Simulation summary

When a Zn atom (bonded to 4 O; 3.86 Å from the defect) at interstitial H (charge +1; as a hydroxyl; nearest metals Zn at 2.3 Å, Zn at 2.5 Å, In at 2.8 Å, In at 2.8 Å and In at 3.0 Å) in amorphous In-Zn oxide (In:Zn = 1:3) is calculated with r²SCAN (remark: not checked against measurements; a learned potential made the glass; includes a lasting rearrangement of the glass; without the cell's charged background, about 0.2 eV higher per unit of positive charge; with the core hole its sign may differ), the initial-state Zn 1s binding energy relative to the average for zinc in the defect-free film is 0.11 eV and the ΔE_B(Zn 1s, initial state) with respect to the same site in the defect-free cell is 0.16 eV.
When a Zn atom (bonded to 4 O; 3.16 Å from the defect) at an O vacancy (charge 0; the missing O was bonded to 5 Zn; nearest metals Zn at 1.9 Å, Zn at 2.0 Å, Zn at 2.1 Å, Zn at 2.4 Å and Zn at 2.6 Å) in amorphous Ga-Zn-O with Ga:Zn = 1:5 is calculated with r²SCAN (remark: not checked against measurements; a learned potential made the glass; with the core hole its sign may differ), the initial-state Zn 1s binding energy relative to the average for zinc in the defect-free film is -0.36 eV and the ΔE_B(Zn 1s, initial state) with respect to the same site in the defect-free cell is 0.10 eV.
When a Zn atom (bonded to 4 O; 3.07 Å from the defect) at interstitial H (charge +1; as a hydroxyl; nearest metals Zn at 2.3 Å, Zn at 2.4 Å, Zn at 2.5 Å, Zn at 2.6 Å and Zn at 3.1 Å) in amorphous In-Zn oxide (In:Zn = 1:5) is calculated with r²SCAN (remark: not checked against measurements; a learned potential made the glass; without the cell's charged background, about 0.2 eV higher per unit of positive charge; with the core hole its sign may differ), the initial-state Zn 1s binding energy relative to the average for zinc in the defect-free film is -0.06 eV and the ΔE_B(Zn 1s, initial state) with respect to the same site in the defect-free cell is 0.05 eV.
When a Zn atom (bonded to 4 O; 3.35 Å from the defect) at an O vacancy holding one H (charge +1; as H on metal; the missing O was bonded to 3 In; nearest metals In at 2.1 Å, In at 2.2 Å, In at 2.6 Å, Ga at 2.7 Å and Ga at 3.2 Å) in amorphous In-Ga-Zn-O (In:Ga:Zn = 2:1:3) is calculated with r²SCAN (remark: not checked against measurements; a learned potential made the glass; without the cell's charged background, about 0.2 eV higher per unit of positive charge; with the core hole its sign may differ), the initial-state Zn 1s binding energy relative to the average for zinc in the defect-free film is -0.13 eV and the ΔE_B(Zn 1s, initial state) with respect to the same site in the defect-free cell is 0.14 eV.
We ran r²SCAN on a Zn atom (bonded to 4 O; 3.13 Å from the defect) at interstitial H (charge -1; as a hydroxyl; nearest metals Ga at 2.4 Å, Ga at 2.6 Å, Ga at 2.9 Å, Zn at 3.0 Å and Ga at 3.1 Å) in amorphous Ga-Zn oxide (Ga:Zn = 2:1) (remark: not checked against measurements; a learned potential made the glass; metals trap two of the electrons; without the cell's charged background, about 0.2 eV higher per unit of positive charge; with the core hole its sign may differ) and found that its initial-state Zn 1s binding energy relative to the average for zinc in the defect-free film is 0.57 eV and its ΔE_B(Zn 1s, initial state) with respect to the same site in the defect-free cell is 0.20 eV.
When a Zn atom (bonded to 4 O; 2.68 Å from the defect) at an O vacancy holding one H (charge -1; as H on metal; the missing O was bonded to 1 Ga and 3 Zn; nearest metals Ga at 1.8 Å, Zn at 2.6 Å, Zn at 2.6 Å, Zn at 2.7 Å and Ga at 2.8 Å) in amorphous Ga-Zn oxide (Ga:Zn = 1:1) is calculated with r²SCAN (remark: not checked against measurements; a learned potential made the glass; metals trap two of the electrons; includes a lasting rearrangement of the glass; without the cell's charged background, about 0.2 eV higher per unit of positive charge; with the core hole its sign may differ), the initial-state Zn 1s binding energy relative to the average for zinc in the defect-free film is 0.54 eV and the ΔE_B(Zn 1s, initial state) with respect to the same site in the defect-free cell is 0.43 eV.
When a Zn atom (bonded to 5 O; 3.25 Å from the defect) at an O vacancy (charge +2; the missing O was bonded to 4 In; nearest metals In at 1.8 Å, In at 2.4 Å, In at 2.9 Å, In at 3.0 Å and Zn at 3.2 Å) in amorphous In-Zn-O with In:Zn = 5:1 is calculated with r²SCAN (remark: not checked against measurements; a learned potential made the glass; without the cell's charged background, about 0.2 eV higher per unit of positive charge; with the core hole its sign may differ), the initial-state Zn 1s binding energy relative to the average for zinc in the defect-free film is -0.39 eV and the ΔE_B(Zn 1s, initial state) with respect to the same site in the defect-free cell is 0.19 eV.
When a Zn atom (bonded to 4 O; 2.42 Å from the defect) (the higher in shift of 2 such) at interstitial H (charge +1; as a hydroxyl; nearest metals Ga at 2.2 Å, Zn at 2.4 Å, Zn at 2.4 Å, Zn at 2.5 Å and In at 2.7 Å) in non-crystalline InGaZnO4 formed by cooling at 3 kelvin per picosecond is calculated with r²SCAN (remark: not checked against measurements; a learned potential made the glass; without the cell's charged background, about 0.2 eV higher per unit of positive charge; with the core hole its sign may differ), the initial-state Zn 1s binding energy relative to the average for zinc in the defect-free film is 0.12 eV and the ΔE_B(Zn 1s, initial state) with respect to the same site in the defect-free cell is 0.17 eV.
We ran r²SCAN on a Zn atom (bonded to 4 O; 3.89 Å from the defect) at interstitial H (charge -1; as H on metal; nearest metals Zn at 1.8 Å, In at 1.9 Å, In at 2.3 Å, Zn at 2.8 Å and Zn at 3.2 Å) in amorphous In-Zn-O with In:Zn = 1:2 (remark: not checked against measurements; a learned potential made the glass; usually not the lowest form at this charge; includes a lasting rearrangement of the glass; without the cell's charged background, about 0.2 eV higher per unit of positive charge; with the core hole its sign may differ) and found that its initial-state Zn 1s binding energy relative to the average for zinc in the defect-free film is 0.00 eV and its ΔE_B(Zn 1s, initial state) with respect to the same site in the defect-free cell is -0.03 eV.
When a Zn atom (bonded to 4 O; 3.71 Å from the defect) at an O vacancy holding one H (charge -1; as H on metal; the missing O was bonded to 2 Ga and 2 Zn; nearest metals Zn at 1.8 Å, Zn at 2.2 Å, Ga at 2.7 Å, Ga at 3.1 Å and Ga at 3.4 Å) in amorphous In-Ga-Zn-O (In:Ga:Zn = 1:3:6) is calculated with r²SCAN (remark: not checked against measurements; a learned potential made the glass; it may ionize in a larger cell; metals trap two of the electrons, and in HSE06 such forms are almost never as stable as charge +1; without the cell's charged background, about 0.2 eV higher per unit of positive charge; with the core hole its sign may differ), the initial-state Zn 1s binding energy relative to the average for zinc in the defect-free film is -0.27 eV and the ΔE_B(Zn 1s, initial state) with respect to the same site in the defect-free cell is -0.12 eV.
We ran r²SCAN on a Zn atom (bonded to 4 O; 2.89 Å from the defect) at an O vacancy with one H 3.8 Å away (charge -1; as H on metal; the missing O was bonded to 2 Ga and 1 Zn; the metals nearest to the vacant site are Zn at 1.7 Å, Ga at 1.8 Å, Zn at 2.1 Å, Zn at 2.4 Å and Zn at 2.8 Å) in amorphous Ga-Zn-O with Ga:Zn = 1:2 (remark: not checked against measurements; a learned potential made the glass; metals trap two of the electrons, and in HSE06 such forms are almost never as stable as charge +1; without the cell's charged background, about 0.2 eV higher per unit of positive charge; with the core hole its sign may differ) and found that its initial-state Zn 1s binding energy relative to the average for zinc in the defect-free film is -0.41 eV and its ΔE_B(Zn 1s, initial state) with respect to the same site in the defect-free cell is -0.24 eV.
When a Zn atom (bonded to 4 O; 3.80 Å from the defect) at interstitial H (charge -1; as H on metal; nearest metals Zn at 1.6 Å, Zn at 1.7 Å, In at 2.9 Å, In at 3.3 Å and Zn at 3.6 Å) in amorphous In-Zn oxide (In:Zn = 2:1) is calculated with r²SCAN (remark: not checked against measurements; a learned potential made the glass; usually not the lowest form at this charge; includes a lasting rearrangement of the glass; without the cell's charged background, about 0.2 eV higher per unit of positive charge; with the core hole its sign may differ), the initial-state Zn 1s binding energy relative to the average for zinc in the defect-free film is 0.00 eV and the ΔE_B(Zn 1s, initial state) with respect to the same site in the defect-free cell is -0.09 eV.